Calculated properties

HSE06 on r2SCAN geometries predicts that an In atom (bonded to 6 O; 3.82 Å from the defect) (the higher in coupling of 2 such) at an O vacancy (charge 0; the missing O was bonded to 3 In; nearest metals In at 2.3 Å, In at 2.3 Å, In at 2.4 Å, In at 2.8 Å and In at 3.2 Å) in amorphous In-Zn oxide (In:Zn = 5:1) (remark: such values missed their lab check, which had only other elements; a learned potential made the glass; the sign means little, as η is near 1) has a ¹¹⁵In NQCC (C_Q) of -174 MHz.

RPBE gives interstitial Cu diffusion along the (0001) twin boundary in WC-type TaN (remark: not checked against measurements) a migration energy along [112̄0] of 3.70 eV and a migration energy along [1̄100] of 3.70 eV.

PBEsol on HSE06 geometries gives the Li_Mg–Li_Mg complex in MgO (charge -1, spin 1/2, about C2v symmetry, nucleus: Li with 5 O at 2.02 to 2.19 Å, part of the defect, 2.33 Å from the atom with the most spin, mean of 2 alike) (remark: HSE06, which gave the structure, may spread the hole too far) an isotropic hyperfine constant a(⁷Li) of -2.04 MHz, an axial component b of the ⁷Li hyperfine tensor (A∥ = A_iso + 2b) of 0.90 MHz, a ⁷Li quadrupolar coupling constant CQ of -0.01 MHz and a local spin population from Voronoi analysis of 0.000 electrons.

HSE06 on r2SCAN geometries predicts that an O atom (bonded to 1 In, 1 Ga and 2 Zn; 3.94 Å from the defect) at an O vacancy holding two H (charge +2; as one H on metal and a hydroxyl; the missing O was bonded to 2 In and 2 Zn; nearest metals In at 2.1 Å, In at 2.2 Å, Zn at 2.6 Å, Zn at 3.1 Å and Zn at 3.2 Å) in a-In–Ga–Zn–O with cation ratio In:Ga:Zn = 2:1:3 (remark: such values missed their lab check; a learned potential made the glass) has a ¹⁷O NMR quadrupolar coupling parameter C_Q of 3.33 MHz.

r2SCAN+rVV10 predicts that the reaction Ge-O + NH3 → Ge-NH2 + H-O of one molecule with one Ge-O bond in GeO₂ (amorphous) (at one 1.77 Å bond picked for a low transition state, with the attacked Ge bonded to 4 O, and the leaving O to 2 Ge at an angle of 114° to the bond, with the molecule beside it, before it reacts) (remark: a learned potential made the glass) has a Ge–O distance for the scissile bond (attacked to departing atom) of 1.88 Å, a r(Ge_attacked–N_molecule) of 1.98 Å, a r(N_mol···H_transferred) of 1.02 Å and a leaving O–transferred H separation of 2.25 Å.

DFT-r2SCAN predicts that a Wᵢ center in monoclinic HfO₂ (net spin 1 μB at charge -3 and 0 μB at charge -4) (remark: one charge is never the lowest (negative U); one charge would lose its carrier to a band; the host also self-traps holes; such energies were too low in their lab check) has a vertical PL energy, valence band hole captured by the defect at q = -4 of 3.79 eV.

PBEsol ΔSCF on HSE06 geometries gives a Ge atom (bonded to 1 O at 1.78 Å and 3 Ge at 2.47 to 2.54 Å; 1.5 Å from the defect's centre; 1.2 Å into the Ge from the interface) at an O vacancy (charge 0; 0.1 Å into the amorphous GeO2 from the interface) in a stack of GeO2 on Ge(001) (remark: atoms' shifts narrowly missed their lab check; one small model of the interface) a Ge 2p binding energy shift with respect to the same atom without the defect of -0.17 eV, a ΔEB^initial(Ge 2p) vs. the same atom without the defect of 0.12 eV and a final-state relaxation contribution to the Ge 2p BE shift vs. the same atom with no defect of -0.29 eV.

DFT-r2SCAN gives an In atom (bonded to 4 O; to 5 O without the defect; 3.29 Å from the defect) at an O vacancy with one H 2.1 Å away (charge -1; as H on metal; the missing O was bonded to 3 In; the metals nearest to the vacant site are In at 1.8 Å, In at 2.1 Å, In at 2.5 Å, In at 3.7 Å and In at 3.7 Å) in a-In–Ga–Zn–O with cation ratio In:Ga:Zn = 3:1:2 (remark: such values missed their lab check, which had only other elements; a learned potential made the glass; the structure isn't a minimum in HSE06; it may ionize in a larger cell; metals trap two of the electrons, and in HSE06 such forms are almost never as stable as charge +1) a ¹¹⁵In NQCC (C_Q) of 285 MHz and a quadrupolar asymmetry parameter ηQ of 0.68.

DFT-r2SCAN predicts that Ge on Al's site at the Sb core of the 90° Shockley partial in AlSb [#216] (Burgers vector 1/6⟨112⟩, line along ⟨110⟩, glide plane (111), core structure: glide set, with the double-period reconstruction, one defect per 17.5 Å of line) (remark: not checked against measurements) has an ε(+1/0) − E_VBM in the bulk of 0.94 eV and an ε(0/-1) − E_VBM in the bulk of 1.29 eV.

PW6B95-D3(BJ) on a saddle from the learned potential OrbMol-v2 predicts that the gas-phase protolysis Rh(hfac)(CO)2 + N2H4 → Rh(NH2NH)(CO)2 + Hhfac (Hhfac: hexafluoroacetylacetone (enol), hfac: hexafluoroacetylacetonate) (remark: not checked against measurements; DFT didn't confirm this saddle) has a saddle-point electronic energy relative to the reactant asymptote on the singlet PES (step 2 of 2) of 24.4 kJ mol⁻¹.

harmonic transition-state theory on RPBE//rev-vdW-DF2 predicts that the reaction Ni(tmeda)Cl2* + AlI3* → Ni(tmeda)Cl* + AlClI3* on Al-terminated NiAl(100) (tmeda: tetramethylethylenediamine) (remark: an adsorbate has partly split; the barrier may be far too high, as the path may not begin at the reactant's lowest pose; only an estimate, as no saddle converged; further bonds break past the saddle) has a log10 of the site-normalized backward rate constant in s⁻¹ at unit coverages, 300 °C of 9.7.

r2SCAN with HSE06 band edges predicts that Er on Sr's site in Aurivillius-phase SrBi2Ta2O9 [Cmc21] (remark: a further charge may be stable; this method missed its lab check) has a most positive stable charge of 1 e and a lowest stable charge state of 0.00 e.

DFT-HSE06 predicts that O on P's site next to a vacancy of Ga in zinc-blende GaP [F-43m] (charge -1, spin 1/2, about C1 symmetry, nucleus: P with 4 Ga at 2.36 to 2.41 Å, 7.44 Å from the atom with the most spin) (remark: the isotropic part lacks core polarization) has a ³¹P isotropic hyperfine interaction a_iso of 29.6 MHz and an anisotropic part of the ³¹P hyperfine tensor, (A∥ − a_iso)/2 of 12.7 MHz.

rev-vdW-DF2 gives the band of the skeletal bend at CH bonded to two C, Pt and Ru (mixed with the bend of CH bonded to two C, Pt and Ru; the higher in wavenumber of 2 such; one mode per cell) at the reacting site after the step Pt(MeCp)Me3 → C9H15Pt* + H* (Pt(MeCp)Me3 dissociates at a C-H bond of the ring's methyl) on bare ruthenium (0001) substrate (1.0 nm² cell) (remark: not checked against measurements; the product may have lower forms) an IR intensity per cell with the field normal to the surface of 0.5 km/mol.

DFT-r2SCAN predicts that scandium diffusion in the Rh lattice (remark: this method missed its lab check) has a Q (formation + migration) of 3.51 eV.

TASK gives interstitial C near the interface of Si4O5N2 on Si(001) (0.7 Å into the Si from interface 2, bonded to 1 H + 3 Si at charge +2, bonded to 3 Si at charge -2) (remark: one site in one model; includes a wider rearrangement of the stack; its rebonding leaves an atom further out short of a bond; the defect moves or rebonds away from this site; the same calculation in HSE06 missed its lab check) a spacing of the (q/q−1) and (q+1/q) charge transition levels, U_eff = ε(q/q−1) − ε(q+1/q), at q = 0 of 1.59 eV.